Cu<sub>2</sub>YbNaF<sub>8</sub> [I422] by r²SCAN shifted to the HSE06 gap -> refractive index at 589 nm (across c) 1.49, refractive index at 589 nm (along c) 1.52